Crystal & Symmetry & Case & Theory & Remark & Result \\
\hline
cadmium telluride & P6_422 & - & HSE06+SOC & - & undoped carriers of each sign (600 K) 3.7e+15 per cm³; undoped carriers of each sign (900 K) 9.9e+16 per cm³ \\
ZnAl2Te2Se2 & C2 & at 600 K & r2SCAN+rVV10 & - & median free path (heat carriers) 45 nm; median speed (heat carriers) 2.1 km/s; median lifetime (heat carriers) 19 ps \\
MgAl2Se4 & I-4 & electrons & r2SCAN+SOC & - & Seebeck coefficient at 300 K (doping 1e+18 per cm³) -412 μV/K; Seebeck coefficient at 300 K (doping 1e+19 per cm³) -223 μV/K; Seebeck coefficient at 300 K (doping 1e+20 per cm³) -93 μV/K; Seebeck coefficient at 300 K (doping 1e+21 per cm³) -33 μV/K \\
NbRhGe & F-43m & holes & HSE06+SOC & - & Seebeck coefficient at 600 K (doping 1e+18 per cm³) 727 μV/K; Seebeck coefficient at 600 K (doping 1e+19 per cm³) 530 μV/K; Seebeck coefficient at 600 K (doping 1e+20 per cm³) 338 μV/K; Seebeck coefficient at 600 K (doping 1e+21 per cm³) 182 μV/K \\
15R-silicon carbide & R3m & electrons & r2SCAN+SOC & - & Seebeck coefficient at 600 K (doping 1e+18 per cm³) -560 μV/K; Seebeck coefficient at 600 K (doping 1e+19 per cm³) -363 μV/K; Seebeck coefficient at 600 K (doping 1e+21 per cm³) -51 μV/K \\
Y2Bi2O7 & Cm & - & r2SCAN & has imaginary modes & most imaginary phonon frequency -50 cm-1; highest phonon frequency 657 cm-1; highest longitudinal phonon frequency at gamma 645 cm-1 \\
Li4Ta3NbO12 & R3 & electrons & HSE06+SOC & - & Seebeck coefficient at 600 K (doping 1e+18 per cm³) -777 μV/K; Seebeck coefficient at 600 K (doping 1e+19 per cm³) -578 μV/K; Seebeck coefficient at 600 K (doping 1e+20 per cm³) -380 μV/K; Seebeck coefficient at 600 K (doping 1e+21 per cm³) -184 μV/K \\
silicon ditelluride & P2_1/c & - & r2SCAN+rVV10 & - & highest phonon frequency 414 cm-1; highest longitudinal phonon frequency at gamma 402 cm-1; mean phonon frequency 171 cm-1; Debye temperature of the mean phonon frequency 329 K; widest phonon gap 137 cm-1; zero point energy 31.9 meV/atom \\
BiVO(PO4) & P-1 & at 300 K & r2SCAN+U & - & lattice thermal conductivity within one 100 nm grain (a) 2.9 W/(m K); lattice thermal conductivity within one 100 nm grain (b) 3.6 W/(m K); lattice thermal conductivity within one 100 nm grain (c) 3.2 W/(m K) \\
La2ScGaO6 & P2_1/c & at 300 K & r2SCAN & - & cubic forces at classical thermal displacements percent of harmonic 14; four phonon percent of heat carrying phonons scattering 5; tunnelling percent of conductivity 10 \\
ZnPd2PtO6 & Cmmm & - & r2SCAN & may be too low, without LO-TO splitting & highest phonon frequency 770 cm-1 \\
κ-Ga2O3 & Pna21 & holes & r2SCAN+SOC & The holes are so heavy that they may hop rather than move in bands, which the calculation assumes & Seebeck coefficient at 300 K (doping 1e+18 per cm³) 760 μV/K; Seebeck coefficient at 300 K (doping 1e+19 per cm³) 562 μV/K; Seebeck coefficient at 300 K (doping 1e+20 per cm³) 364 μV/K; Seebeck coefficient at 300 K (doping 1e+21 per cm³) 169 μV/K \\